Computed values

[DFT-r2SCAN] Sn₄S₅ [I4/m], neutral H interstitial, calculated in a cell of 36 atoms: density of states N(E) averaged over approximately E_F ± 0.4 eV = 0.340 states/eV per atom
[DFT-r2SCAN] Cu₃AgCo [I4mm], neutral vacant Cu site (next to 4 Ag, 4 Co and 4 Cu), calculated in a cell of 25 atoms (remark: doubtful: the cells may be in different spin or electronic states, so their differences needn't come from the stated change): density of states N(E) averaged over approximately E_F ± 0.4 eV = 0.419 states/eV per atom, spin polarisation near the Fermi level = -35.34 %
[DFT-PBEsol] Cu₂Fe₂La₃Si₄ [Immm]: density of states N(E) averaged over approximately E_F ± 0.4 eV = 0.719 states/eV per atom
[optPBE-vdW] Ni₃PtCo₃Fe [P2/m], Cu-on-Co substitution (next to 2 Co, 2 Fe, 6 Ni and 2 Pt), sublattice concentration 1/12: density of states N(E) averaged over approximately E_F ± 0.4 eV = 1.109 states/eV per atom, spin polarisation near the Fermi level = -50.82 %, cell spin magnetic moment = 37.3 μB, maximum spin magnetic moment on a single atom = 2.695 μB
[DFT-HSE06] Al₃Co₂Ru [P4/mmm], Mn-on-Ru substitution, sublattice concentration 1/4: density of states N(E) averaged over approximately E_F ± 0.4 eV = 0.286 states/eV per atom, spin polarisation near the Fermi level = -10.25 %, cell spin magnetic moment = 8.168 μB, maximum spin magnetic moment on a single atom = 3.856 μB
[DFT (LDA)] Sn₈Si₇C [P1]: density of states N(E) averaged over approximately E_F ± 0.4 eV = 0.166 states/eV per atom
[DFT-r2SCAN] D019 Ir₃Mo, Ni-on-Ir substitution, sublattice concentration 1/18: density of states N(E) averaged over approximately E_F ± 0.4 eV = 0.644 states/eV per atom
[SG4] RuV₃Zr₂ [P6₃/mmc]: density of states N(E) averaged over approximately E_F ± 0.4 eV = 1.052 states/eV per atom